1. Ag: r2SCAN meta-GGA bulk modulus B0 103 GPa [experiment: bulk modulus 105 GPa]
2. monoclinic YPd8Au2 (C2/m), (51-1) surface: r2SCAN meta-GGA surface energy γ 1.35 J m-2
3. orthorhombic YbNiSn (Pnma): r²SCAN+rVV10 net spin moment 0.00 μB per atom [experiment: saturation moment per atom 0.13 μB (canted ferromagnetic moment)]
4. X2-Y2SiO5 (C2/c), B on Si's site: r²SCAN, against HSE06's band edges donor CTL below the CB minimum 4.86 eV, defect acceptor level above the valence band edge 1.65 eV, deepest defect transition level, from the nearer of the VBM and CBM 1.65 eV, defect-related photoluminescence (PL) peak energy 3.48 eV, classical capture barrier 2.10 eV
5. wolframite-type MnWO4, (010) surface: r²SCAN+U surface energy γ 0.53 J m-2
6. monoclinic Ca4Ni2CuC5 (C2/m), (001) surface, no spin: r2SCAN meta-GGA surface energy γ 0.91 J m-2
7. tetragonal Cu6TaO8 (I422), (112) surface: r2SCAN meta-GGA ionization energy 5.57 eV
8. hexagonal Lu5NiPb3 (P6_3/mcm), (10-10) surface, no spin: r²SCAN+rVV10 surface energy γ 1.14 J m-2
9. orthorhombic Tb2Ni2Zn (Immm), (013) surface, no spin: r2SCAN meta-GGA surface energy γ 1.34 J m-2
10. tetragonal Li4HfTe4 (I-42m): r²SCAN+rVV10 bulk modulus B0 20 GPa
11. zircon-type ScPO4, cobalt in an interstitial position (Co_i): the study of a defect (r²SCAN, against HSE06's band edges) formation energy of the defect with the Fermi level at mid-gap, under growth conditions that favour it 2.97 eV, energy to form the interstitial from its elemental reservoir at a mid-gap Fermi level 2.97 eV
12. tetragonal CdI2 (I-42d): NEVPT2 position of the ⁴A_2(⁴F) → ⁴T_1(⁴F) band of Co²⁺ 0.611 eV, Co²⁺ ⁴T_1(P) band position 2.23 eV
13. Fe4Co5Ge (C2/m), (201) surface: r2SCAN meta-GGA surface energy γ 2.46 J m-2
14. tetragonal Li8Hg (I4/mmm), (001) surface: r2SCAN meta-GGA E_vac − EF 3.04 eV
15. monoclinic K2Mn2C12O12·2H2O (P2_1/c): r2SCAN meta-GGA bulk modulus B0 45 GPa
16. Li2Ag6Al (P42/mnm), (301) surface: r2SCAN meta-GGA E_vac − EF 4.16 eV